| Compound | Functional | TS C···Si distance (bond cleavage) [Å] | Imaginary frequency of the transition state (magnitude, rigid slab) [cm⁻¹] | net atomic Bader charges summed over the adsorbate in the transition state [e] | ZPVE correction to the forward barrier height [eV] |
|---|---|---|---|---|---|
| the reaction SiCl2CH3* → CH3* + SiCl2* on Si-terminated HfSi(210) (axes b < c < a) | rev-vdW-DF2 | 3.03 | 83 | -0.92 | -0.07 |